Calculated properties

Formula, Symmetry, Functional, Result, experiment
BiAsTe2S, P3m1, r2SCAN+D4, crystal density 6.50 g/cm³, -
NaW3O9, P-3m1, r²SCAN, crystal density 7.13 g/cm³; ΔE vs. competing phases 1 meV atom⁻¹; atomization energy per atom 6.22 eV/atom; D(EF) 0.13 per eV per atom, -
Sc2Se3, R-3, r²SCAN, crystal density 4.40 g/cm³; ΔE vs. competing phases 18 meV atom⁻¹; atomization energy per atom 5.08 eV/atom, "Sc2Se3 (Fddd): cohesive energy = 4.91 eV per atom (heats of formation); Sc2Se3 (Sc2S3 type, orthorhombic, Fddd): density = 4.55 g/cm³ (298 K)"
Na2Ti2As2O, I4/mmm, r2SCAN+rVV10, crystal density 4.11 g/cm³; ΔE vs. competing phases -31 meV atom⁻¹; atomization energy per atom 4.46 eV/atom, -
K2SnGeH6, R3m, r2SCAN+rVV10, net magnetic moment μ 0.00 μ_B/atom, -
NaYSe2, R-3m, r2SCAN+rVV10, electron DOS mass 1.35 m_0; smallest principal value of the conduction-band effective mass tensor 0.47 m_0; maximum directional electron effective mass 0.68 m_0; vertical energy gap from the conduction band edge to the next band up 2.80 eV; density of states effective mass of holes mdh 1.56 m_0; smallest principal effective mass of holes 0.62 m_0, -
RhAuZn2, P4/mmm, anisotropic Eliashberg theory in r2SCAN, r2SCAN superconducting critical temperature from the anisotropic Eliashberg equations 0.0 K, -
K2BaBiH, P4/mmm, r²SCAN, formation energy -0.67 eV/atom, -